Simulation summary

compound; space group; theory; incompressibility [GPa]
SiS2; P41212, No. 92; GGA-PBEsol; 26
KLaO2; R-3m; DFT-LDA; 79